Simulation summary

Q: What does TASK give for SnRaLi2Se4(100) [No. 121] (film 3.6 angstroms in thickness)?
A: The VBM depth below vacuum is 5.92 eV.

Q: What does r2SCAN+D3(BJ) give for the (001) surface of Cu2HfSSe2 [C2/m] (6.6 Å film)?
A: The VBM depth below vacuum is 4.47 eV.